Computed values

Compound, Space group, Case, Theory, Remark, Result
NaAgLi2H8N4, "C2, #5", +1.2% uniaxial strain along [001], PBEsol, -, atomic volume 9.7 Å³/atom
GePbO2, P4mm, -, vdW-DF-cx, -, c13 27.23 GPa; c33 46.26 GPa; c44 27.65 GPa; Hill-averaged Poisson ratio 0.307
MnNiS2, "Fd-3m, #227", -, vdW-DF-cx, doubtful, total magnetic moment per atom 0.75 μ_B/atom
LaNiAl3, "I4mm, #107", -, PBE, -, theoretical VBM–CBM gap 0.00 eV